According to DFT (r2SCAN), a Zn atom (bonded to 4 O; 3.60 Å from the defect) at interstitial H (charge -1; as a hydroxyl; nearest metals In at 2.5 Å, In at 2.5 Å, In at 2.8 Å, Zn at 2.8 Å and In at 3.0 Å) in melt-quenched amorphous InGaZnO4 (quench rate 270 K/ps) (remark: not checked against measurements; a learned potential made the glass; metals trap two of the electrons, and in HSE06 such forms are almost never as stable as charge +1; without the cell's charged background, about 0.2 eV higher per unit of positive charge; with the core hole its sign may differ) has a ΔE_B(Zn 1s, initial state) with respect to the pristine-film Zn average of 0.27 eV and a change in the atom's initial-state Zn 1s binding energy on introducing the defect of -0.08 eV.
According to transition-state theory on r2SCAN+rVV10, a lone Ta adatom at a step of Mo(110) whose edge runs along a close-packed row (remark: this method missed its lab check on barriers; the slab's magnetism may be an artefact) has a hopping rate per path for step descent at 25 °C of 4.4e-18 s⁻¹, a hopping rate per path for step descent at 100 °C of 4e-12 s⁻¹, a hopping rate per path for step descent at 250 °C of 2.5e-05 s⁻¹ and a hopping rate per path for step descent at 400 °C of 0.14 s⁻¹.
According to B2GP-PLYP-D3(BJ)//ωB97X-D3(BJ), the gas-phase ion-pair formation e⁻ + ZnH(OMe) → Zn(OMe)⁺ + H⁻ + e⁻ (remark: not checked against measurements) has a thermochemical reaction threshold ΔE(0 K) of 11.20 eV.
At the RPBE on rescaled rev-vdW-DF2 geometries level, B in place of one W atom 3.1 Å below the W(100) surface (B relaxes off the site) (remark: the same calculation in rev-vdW-DF2 missed its lab check on pure metals) shows an E_subst for B replacing W, with μ(B) = E(BH3, gas) − (3/2)E(H2, gas) and μ(W) = E(solid W) per atom of 1.47 eV and an E_seg (vs. equivalent site 4.6 Å deep, negative when this site is preferred) of -0.64 eV.
According to rev-vdW-DF2, an ordered monolayer of the thiol C2H6S (R-SH → RS* + ½ H2, R = ethyl) on bare Ta(110) (3.72 molecules per nm², 2 per cell) (remark: this kind of calculation missed its lab check) has a height of the monolayer's topmost atom above that of the uncoated surface, excluding hydrogen atoms of 4.0 Å.
According to harmonic transition-state theory on optB88-vdW//rev-vdW-DF2, the reaction Mo(CO)3* → Mo(CO)2* + CO* on Mo/N-terminated β-Mo2N(001) (remark: the same calculation in rev-vdW-DF2 missed its lab check on barriers; the saddle has no imaginary mode on a rigid slab) has a log10(k_f/s⁻¹) at 200 °C of 9.9, a log10(k_f/s⁻¹) at 300 °C of 10.4 and a log10(k_f/s⁻¹) at 400 °C of 10.8.
According to CCSD(T)//ωB97X-D3(BJ), gaseous GaH3(OH2) (name: aquatrihydridogallium) (remark: not checked against measurements) has a vertical ionization potential of 10.42 eV, an IP_ad of 9.27 eV, an AEA (anion consists of loosely bound fragments) of 0.22 eV and a vertical detachment energy of the anion (weakly bound fragments) of 1.37 eV.
According to rev-vdW-DF2//r2SCAN+rVV10, the etch step *RhF + *F → RhF2(g) (the Rh is an adatom, and takes F from the terrace) on Rh(111) with 4.0 F per nm² on its terrace (0.99 nm² cell) (remark: not checked against measurements; its electronic state is in doubt; r2SCAN+rVV10's magnetism here may be an artefact; the saddle may be that of another motion) has an activation energy of 0.19 eV and an E_a,rev (from the adsorbed products) of 0.50 eV.
According to HSE06 on r2SCAN geometries, an O atom (bonded to 2 In and 1 Ga at 1.80 to 2.24 Å) in non-crystalline In–Ga–Zn oxide with [In]:[Ga]:[Zn] = 4:2:3 (undefected host, quenched structure no. 3) (remark: such values missed their lab check; a learned potential made the glass) has a ¹⁷O C_Q of 5.19 MHz.
At the r2SCAN + transition-state theory with a kT/h prefactor level, an As dangling bond (backed by two Ga and one As) near the interface of Al2O3 on As-terminated GaAs(001) (1.2 Å into the GaAs from interface 1, the upper As-terminated (001) face of GaAs against Al2O3, total charge 0, reaction: As• + H2 → As-H + H) (remark: one path at one site in one model; a route with other bond changes is lower; the released atom ends up bonded, not free; not checked against measurements) shows a base-10 logarithm of the zero-point-corrected forward rate in s⁻¹ at 125 °C of 4.9, a base-10 logarithm of the zero-point-corrected forward rate in s⁻¹ at 400 °C of 8.4, a log10 of the reverse-reaction rate per second with zero-point vibrational energy correction, 125 °C of 7.6 and a log10 of the reverse-reaction rate per second with zero-point vibrational energy correction, 400 °C of 10.0.
According to rev-vdW-DF2 on r2SCAN+rVV10 geometries, single Fe atom on freestanding monolayer h-BN with one N vacancy (remark: the same calculation in r2SCAN+rVV10 missed its lab check) has an E_b at the lowest-energy site, relative to the free atom (positive = bound) of 4.28 eV, a ΔE_TS for atom permeation, referenced to the gas-phase atom of -1.28 eV, an energy of the lowest-energy site referenced to the adatom on the pristine sheet of -3.99 eV and a saddle-point energy for permeation through the sheet, relative to an adatom on the pristine sheet of -0.99 eV.
According to r2SCAN+rVV10 with HSE06 band edges, an Au(Mo) center in 2H-MoS2 (remark: such peaks were too low in GaN) has a luminescence band maximum for radiative capture of a hole by the defect with charge -1 of 0.71 eV.